First-principles data

With r2SCAN meta-GGA, we obtain for the 11 O atoms (those within 4 Å of the defect) at an O vacancy (charge +2; the missing O was bonded to 4 In; nearest metals In at 2.3 Å, In at 2.3 Å, In at 2.5 Å, In at 3.0 Å and In at 3.2 Å) in amorphous In-Ga-O with In:Ga = 3:1 (remark: not checked against measurements; a learned potential made the glass; includes a lasting rearrangement of the glass; without the cell's charged background, about 0.2 eV higher per unit of positive charge) a mean initial-state O 1s binding-energy shift (relative to the same atoms without the defect) of 0.20 eV. Calculations on zinc blende Al0.75Sc0.25N with Zn on 2.08% of the cation sites and O on 2.08% of the anion sites (stress-free, one quasi-random Al35Sc12ZnN47O cell) with r2SCAN+rVV10 (remark: not checked against measurements) yield a lattice constant a of 4.492 Å. Calculations on N at the Ru(0001)/bilayer graphene coincidence interface (solute density one per 0.82 nm², 13:16 coincidence cell, 13.9° rotation, graphene strained by -1% and -1%) with RPBE+D4 (remark: not checked against measurements; an idealized interface, with no sites tried inside the graphene) yield a segregation energy from an interstitial site in bulk Ru (negative if bound) (most stable site) of -1.92 eV. With rev-vdW-DF2, we obtain for the reaction NiCp2(g) + 2 SiH4(g) → NiSi2(s) + 2 CpH(g) + 3 H2(g) (remark: this method missed its lab check, putting depositions too far uphill) an electronic reaction energy of -2.35 eV, a reaction free energy with each gas at 1 bar (200 °C) of -3.37 eV, a reaction free energy with each gas at 1 bar (300 °C) of -3.58 eV and a reaction free energy with each gas at 1 bar (400 °C) of -3.80 eV. With r2SCAN+rVV10 + harmonic transition-state theory on rescaled rev-vdW-DF2 geometries and vibrations, we obtain for diffusion of subsurface C toward the stepped Ir(211) surface (carbon at 1.4 atoms per nm², moving from its lowest energy minimum at depths of 2.15 to 4.3 Å to its lowest at depths up to 2.15 Å) a log10 of the rate constant in s⁻¹ (200 °C) of -2.9, a log10 of the rate constant in s⁻¹ (300 °C) of -0.1 and a log10 of the rate constant in s⁻¹ (400 °C) of 1.8. Calculations on trisilylamine adsorbed on Si(100)-(2×1), with one NH2 and one H on each dimer, and every NH2 on the same side of the row (undissociated, 0.85 molecules/nm²) with r2SCAN+rVV10 yield a deformation energy of the surface of 0.09 eV, a deformation energy of the adsorbate of 0.06 eV, an interaction energy of the deformed adsorbate and surface of -0.66 eV and a nonlocal dispersion term of the adsorption energy of -0.37 eV. With HSE06 on r2SCAN geometries, we obtain for an extra In atom in amorphous SiOCN with 11% H (charge +1, Fermi level at mid-gap, mean over cells' lowest sites) (remark: not checked against measurements; the glass is a bond-switching model) a solution energy (against a free In atom) of -1.52 eV. With r2SCAN meta-GGA, we obtain for an O atom (bonded to 2 In and 2 Ga; 2.87 Å from the defect) at an O vacancy (charge 0; the missing O was bonded to 3 In and 1 Zn; nearest metals Zn at 1.7 Å, In at 1.8 Å, In at 2.6 Å, In at 3.1 Å and In at 3.3 Å) in amorphous InGaZnO4 (cooled at 3 K/ps) (remark: such values missed their lab check; a learned potential made the glass; the sign means little, as η is near 1) a quadrupole coupling C_Q of ¹⁷O of -1.48 MHz and a field-gradient asymmetry η of 0.90. Calculations on Cl on O's site in amorphous In-Ga-Zn oxide (In:Ga:Zn = 5:1:6) with HISS (remark: a learned potential made the glass; not checked against measurements) yield a standard deviation over sites of the reaction energy of filling the O vacancy (from ½Cl2, charge 0 when empty and +1 when filled, Fermi level at the conduction band minimum) of 0.58 eV and a standard deviation over sites of the reaction energy of filling the O vacancy (from ½Cl2, charge +2 when empty and +1 when filled, Fermi level at the conduction band minimum) of 0.40 eV. With harmonic transition-state theory on RPBE//rev-vdW-DF2, we obtain for the reaction RhCp(CO)2* → Rh(cyclo[CCHCHCHCH])(CO)2* + H* on Rh(111) precovered with 5.1 H per nm² (1.57 nm² cell) (remark: may be too fast, as any rise to the separated fragments isn't counted) a log10 of the forward rate constant in s⁻¹ (200 °C) of 1.2, a log10 of the forward rate constant in s⁻¹ (300 °C) of 3.1, a log10 of the forward rate constant in s⁻¹ (400 °C) of 4.5 and a log10 of the reaction probability per collision from the gas (300 °C, if the layer doesn't block it) of -3.9. Calculations on Sc on Al's site at the intrinsic stacking fault on (111) in AlSb (space group F-43m) (charge 0) with r2SCAN (VASP) yield a Bader charge of Sc (on the site nearest the fault plane) of 1.6 e, a shortest Sc-Sb distance (on the site nearest the fault plane) of 2.822 Å, a displacement of Sc off its site (on the site nearest the fault plane) of 0.05 Å, a Bader charge of Sc (far from the fault) of 1.6 e, a shortest Sc-Sb distance (far from the fault) of 2.817 Å and a displacement of Sc off its site (far from the fault) of 0.01 Å. Calculations on antipolar orthorhombic (Pbca) ZrO2 with N on 6.25% of the anion sites and compensating vacancies on 3.12% of the O sites (stress-free, Zr32O58N4 cell) with r2SCAN+rVV10 yield a mean Bader charge of Zr of 2.66 e, a mean Bader charge of O of -1.35 e and a mean Bader charge of N of -1.73 e. Calculations on V_O + N near the interface of a-Al2O3 on a-InGaZn4O7 (in the amorphous InGaZn4O7, 0.2 Å away from interface 2) with HSE06 hybrid DFT (remark: one site in one model; a metastable level; the glass itself may hold the carrier; includes a wider rearrangement of the stack; this method missed its lab check) yield a transition level above valence band of amorphous InGaZn4O7 (+3/+2) of 2.19 eV. Calculations on SiF2CH3 adsorbate on the silicon-terminated (111) face of TiSi2 in the C54 structure with RPBE//rev-vdW-DF2 (remark: the same calculation in rev-vdW-DF2 missed its lab check) yield a formation energy (against CH4(g), SiH4(g), HF(g) and H2(g)) of -1.84 eV. Calculations on gaseous NbF2Cl2 (name: dichlorodifluoroniobium) with PBE0-D3(BJ)//ωB97X-D3(BJ) (remark: not checked against measurements; a ground state's spin is unsure) yield an adiabatic electron affinity of 1.88 eV and an anion vertical detachment energy of 2.54 eV. Calculations on copper grain-boundary diffusion along the CSL Σ5 (310)[001] symmetric tilt boundary in face-centred cubic gold with RPBE (remark: the same calculation in r2SCAN missed its lab check) yield an energy of the substitutional Cu above the most stable state of Cu there of 0.00 eV, an energy of the pair of substitutional Cu and a vacancy on Au sites above the most stable state of Cu there of 0.30 eV and an energy of the Cu interstitial or interstitialcy above the most stable state of Cu there of 0.32 eV.